DFT results

Compound, Symmetry, Theory, Remark, Result
inverse Heusler Mn₂CoSi, -, DFT (PBEsol), "doubtful: the average over energy may be far from the value at the Fermi level itself, and can even change the other way", spin polarisation near the Fermi level 73.82 %
CsRbPdBrCl₅, Imm2, DFT (PBEsol), -, volume 28.3 Å³ per atom